Calculated properties

cubic Rh₃Te₄ in Fd-3m / HSE06 / computed band gap: 0.00 eV [observed: Rh3Te4 (Cr3S4 type, C2/m): band gap = 0 eV (metallic, no gap)]
SrPt3Sb2 in C2/m / r2SCAN / computed band gap: 0.00 eV
Fr3NaBr4 in Cmmm / HSE06 / computed band gap: 4.62 eV
YbCuSb in P63/mmc / HSE06 / computed band gap: 0.00 eV
orthorhombic YClF₂ in Cmcm / HSE06 / computed band gap: 6.54 eV
MnS6F2 in C2/m / HSE06 / computed band gap: 2.48 eV
monoclinic Bi₃LaSe₆ in P2₁/m / HSE06 / computed band gap: 1.57 eV
trigonal ZnCeSiH in P3m1 / HSE06 / computed band gap: 0.14 eV
rhombohedral NiV₃Ti₂ in R-3m / r2SCAN / computed band gap: 0.00 eV
monoclinic Al₂BaAs₂ in P2₁/c / HSE06 / computed band gap: 1.52 eV
Nd4Os6O19 in I23 / HSE06 (remark: 4f levels left out) / computed band gap: 0.46 eV
monoclinic SmO₂H₂F in P2₁/m / r2SCAN (remark: 4f levels left out) / computed band gap: 5.19 eV
TiMoAs4 in Cm / r2SCAN / computed band gap: 0.00 eV
tetragonal ZnLiFrSe₂ in I-4m2 / HSE06 / computed band gap: 2.79 eV
hexagonal OsBa₃N₃ in P6₃/m / HSE06 / computed band gap: 0.49 eV
NaAgC5O5·2H2O in Pbcm / r²SCAN+rVV10 / computed band gap: 1.70 eV
yavapaiite-type BaGeP₂O₈ / HSE06 / computed band gap: 6.54 eV
tetragonal Pu₂SrRb₂O₇ in I4/mmm / HSE06 / computed band gap: 2.33 eV
monoclinic MoMgNa₂O₄ in P2/m / HSE06 / computed band gap: 1.48 eV
RbK2Mg2Cl7 in I4/mmm / HSE06 / computed band gap: 6.18 eV
rhombohedral AcTlTe₂ in R-3m / HSE06 / computed band gap: 1.71 eV
orthorhombic VKCl₅ in Imm2 / HSE06 / computed band gap: 2.71 eV
monoclinic Na₃K₂P₃O₁₀ in C2/c / HSE06 / computed band gap: 6.31 eV
triclinic C₁₂H₇BrCl₂O₃S in P-1 / r²SCAN+rVV10 / computed band gap: 3.53 eV